When H2 Mg1 Rh7 (P4/mmm) (element: H) is calculated with GGA-PBE, the E_hull after complete H extraction is 24 meV per atom.
We ran r²SCAN on Al3 H2 La2 Si1 (P1) (element: H) and found that its E_hull after complete H extraction is 5 meV per atom.
When Mn3GaH (P4mm) (element: H) is calculated with r²SCAN, the E_hull after complete H extraction is 28 meV per atom.